Computed values

alpha-quartz germanium dioxide (P3121), Y_Ge–F_O center, charge -1, spin 1/2, about C1 symmetry, nucleus: Ge with 3 O at 1.77 to 1.79 Å, with the most spin by r²SCAN on HSE06 geometries (remark: this charge is never the stable one; the isotropic part lacks core polarization) -> ⁷³Ge Fermi contact hyperfine interaction -625 MHz, ⁷³Ge anisotropic hf coupling A_aniso (A∥ = A_iso + 2A_aniso) -16.7 MHz
Ge (germanium), N_Ge–C_Ge center, at the measured lattice, charge -2, spin 1/2, about C1 symmetry, nucleus: Ge with 4 Ge at 2.46 to 2.52 Å, 5.59 Å from the atom with the most spin by r²SCAN on HSE06 geometries (remark: probably depends on the cell's size; the isotropic part lacks core polarization) -> ⁷³Ge Fermi contact hyperfine interaction -14.6 MHz, ⁷³Ge anisotropic hf coupling A_aniso (A∥ = A_iso + 2A_aniso) -1.59 MHz
zinc-blende Si0.5Ge0.5, vanadium in an interstitial position, an ordered alloy, charge 0, spin 1/2, about C3v symmetry, nucleus: Ge with 4 Si at 2.40 to 2.48 Å and 1 V at 2.78 Å, 2.78 Å from the atom with the most spin, mean of 3 alike by HSE (remark: the ground state is unsure; the isotropic part lacks core polarization) -> ⁷³Ge Fermi contact hyperfine interaction -1.31 MHz, ⁷³Ge anisotropic hf coupling A_aniso (A∥ = A_iso + 2A_aniso) -2.77 MHz